DFT results

[PBEsol] Sc2CuGe2 [C2/m, monoclinic], Mn-for-Sc substitution (Mn(Sc)) (15-fold site), 1 in 12: electronic DOS in a window of about ±0.4 eV centered on the Fermi energy = 0.538 states/eV per atom, spin polarization P close to the Fermi level = -3.19 %, cell spin magnetic moment = 2.143 μ_B, largest local spin magnetic moment μ_spin = 3.353 μ_B
[PBEsol] Ba3LaSr4Zn2 [Amm2, orthorhombic]: electronic DOS in a window of about ±0.4 eV centered on the Fermi energy = 1.244 states/eV per atom, enthalpy of mixing ΔH_mix from the I4/mmm end members Ba2Sr2Zn and La2Sr2Zn = 18.76 meV/atom